ωB97M-V/SMD//B3LYP-D4 run on the second transition state in the aqueous cleavage of the W-O bond of WO2(OH)-OWO2OH (a cluster model of WO3) by H3PO4, no further explicit waters, etchant at 1 mol/L, a path on which the metal first binds the new group; at this point: W-O forms finished: W–O(leaving group) Wiberg bond index = 0.74, IAO atomic charge at the W centre = 2.08 e, IAO-derived partial atomic charge on the O being displaced = -0.78 e, Wiberg bond index of the forming W–O bond = 0.08
ωB97M-V/SMD//B3LYP-D4 run on TS2 structure for aqueous-phase W–O scission of WO₂(OH)-OWO₂OH (a molecular model of WO₃) by the HF₂⁻ anion, 1 further explicit water, etchant at 1 mol/L, a path on which the metal first binds the new group; at this point: W-F forms and H transfer finished: W–O(leaving group) Wiberg bond index = 0.29, IAO atomic charge at the W centre = 2.09 e, IAO-derived partial atomic charge on the O being displaced = -0.81 e, Wiberg bond index of the forming W–F bond = 0.17